Calculated properties

(100) Ba2Au5Ga surface (space group I4mm), film thickness 16.3 Å
functional: r2SCAN+SOC
remark: doubtful
density of states within about 0.2 eV of the Fermi energy: 0.332 states/eV per atom

Sc3NiAu2 (space group P4/mmm), substitutional cadmium impurity at the gold site, substitution level 1/8
functional: DFT (LDA)
remark: doubtful: it includes the strain energy of another functional's geometry
energy of substitution: 1.04 eV

B2 SmRh
functional: hybrid DFT (HSE06)
density of states within about 0.4 eV of the Fermi energy: 1.590 states/eV per atom
spin polarization near the Fermi level: 80.20 %
largest local spin magnetic moment μ_spin: 5.771 μ_B

MgAu5Bi (space group P4/mmm), substitutional lithium impurity at the gold site (12-fold site), substitution level 1/20
functional: DFT (r2SCAN)
lattice parameter a: 4.065 Å
c lattice constant: 8.553 Å
average nearest-neighbor distance at the 12-coordinate dopant site: 2.838 Å
lattice volume change on a per-atom basis: -0.517 %

(11-20) Cd2HgSSe2 surface (space group P3m1), film thickness 8.5 Å
functional: TASK
VBM depth below vacuum: 5.89 eV

CaLaCuSe2Te (space group Cmcm), substitutional arsenic impurity at the tellurium site, substitution level 1/6
functional: r2SCAN+rVV10
remark: doubtful: the moment doesn't fit the electron count, so bands are partly filled on this k-mesh
total spin magnetic moment of the cell: 0.652 μ_B
largest local spin magnetic moment μ_spin: 0.121 μ_B

Ca2Cu4SiGe (space group P-3m1), (10-10) surface, 3.5 Å film
functional: PET-OMAD-S (machine-learned potential)
specific surface energy: 1.39 J/m2

La2Hf3O9 (space group I23), V substituting for Hf, 1 in 6
functional: DFT (r2SCAN)
lattice parameter a: 9.340 Å
average nearest-neighbor distance at the 6-coordinate dopant site: 1.963 Å
lattice volume change on a per-atom basis: -2.255 %

Co2AgSn4 (space group R-3m)
functional: HISS
computed VBM–CBM gap: 0.00 eV

(100) AcOCl surface (space group P4/nmm), film thickness 4.2 Å
functional: hybrid DFT (HSE06)
conduction band minimum below the vacuum level: 1.93 eV

(001) YRe4Si2 surface (space group P42/mnm), film thickness 10.3 Å
functional: r2SCAN+D3(BJ)
work function Φ: 4.58 eV

TaMn2Si (space group Fm-3m), Ga substituting for Si, 1 in 8
functional: hybrid DFT (HSE06)
spin polarization near the Fermi level: -99.85 %
total spin magnetic moment of the cell: 9 μ_B

TaW2Mo3 (space group P4/mmm), substitutional titanium impurity at the tantalum site, substitution level 1/4
functional: hybrid DFT (HSE06)
remark: doubtful
energy of substitution: 0.05 eV

Li2AgInCl6 (space group R3), neutral lithium vacancy (site 1 of 2), 30-atom host supercell
functional: DFT (r2SCAN)
total spin magnetic moment of the cell: 0.999 μ_B
largest local spin magnetic moment μ_spin: 0.276 μ_B

Ta2Si (space group Pnma), (100) surface, 10.1 Å film
functional: DFT (LDA)
work function Φ: 4.03 eV

(100) BaPt2Zn2 surface (space group I4/mmm), film thickness 10.8 Å
functional: HSE12s
computed VBM–CBM gap: 0.00 eV

Ra2ScWO6 (space group Fm-3m), substitutional tantalum impurity at the tungsten site, substitution level 1/4
functional: r2SCAN+SOC
density of states within about 0.4 eV of the Fermi energy: 0.274 states/eV per atom

(100) Hf2TaNbGe2 surface (space group Immm), film thickness 3.8 Å
functional: DFT-PBEsol
work function Φ: 4.02 eV

(100) ScRhAu2 surface (space group I4/mmm), film thickness 9.7 Å
functional: HSE12
work function Φ: 4.29 eV

(110) Pt4PdCu4 surface (space group I4/mmm), film thickness 11.3 Å
functional: DFT-PBEsol
work function Φ: 5.22 eV

TiMnGe (space group Ima2), substitutional hafnium impurity at the titanium site (11-fold site), substitution level 1/12
functional: DFT-PBEsol
energy of substitution: 0.14 eV

W4MoS6Te4 (space group Cm)
functional: rVV10
average electron effective mass: 0.83 m_e

HfW2O8 (space group P-3m1), sheet, 3-layer-thick film
functional: HISS
VBM depth below vacuum: 10.94 eV

SrPt2Zn3 (space group P6/mmm), substitutional lanthanum impurity at the strontium site, substitution level 1/6
functional: DFT-PBEsol
density of states within about 0.4 eV of the Fermi energy: 0.385 states/eV per atom